First-principles data

low-density amorphous structure of InGaZnO4 at 5.24 grams per cubic centimetre, Zn atom (bonded to 4 O; 2.85 Å from the defect) at interstitial H (charge +1; as a hydroxyl; nearest metals Ga at 2.4 Å, Ga at 2.5 Å, Zn at 2.9 Å, Zn at 3.1 Å and Ga at 3.2 Å); r²SCAN (remark: such values missed their lab check; a learned potential made the glass); ⁶⁷Zn quadrupole coupling constant (C_Q): 21.2 MHz; EFG tensor asymmetry: 0.14